DFT results

PtAlGe (F$\bar{4}$3m, cubic) by DFT (PBEsol) → formation energy -0.66 eV per atom